Simulation summary

Compound	Case	Functional	Remark	Result
InGaZnO₄ (amorphous)	mean spectrum of 8 random O atoms, defect-free, melt-quenched sample 6, broadened by 1 eV, energy scale aligned to the experimental peak of ZnO	LAK with a full core hole on r2SCAN geometries	not checked against measurements; a learned potential made the glass	σ_abs at the only O K-edge peak 1.01 Mb
Ga₂O₃ (amorphous)	O atom (of a hydroxyl; neighbours Ga at 1.86 Å (which has 4 O), Ga at 1.96 Å (5 O); H at 0.994 Å; 0.99 Å from the defect) at interstitial H (charge +1; as a hydroxyl; nearest metals Ga at 2.4 Å, Ga at 2.5 Å, Ga at 2.6 Å, Ga at 2.7 Å and Ga at 3.2 Å), 1 eV smearing, energy calibration from the experimental ZnO peak position	LAK with a full core hole on r2SCAN geometries	not checked against measurements; a learned potential made the glass	O K-edge XAS peak cross-section (1st of 2 peaks) 1.14 Mb; O K-edge XANES peak height (absolute cross section, 2nd of 2 peaks) 1.40 Mb
amorphous In-Ga-Zn oxide (In:Ga:Zn = 4:2:3)	O atom (neighbours Zn at 1.91 Å (which has 4 O), Zn at 2.05 Å (5 O), In at 2.13 Å (6 O)), defect-free, quenched sample 4, 1 eV broadening, energy scale calibrated to ZnO's measured peak	r2SCAN with half a core hole	not checked against measurements; a learned potential made the glass	σ_abs at the only O K-edge peak 1.00 Mb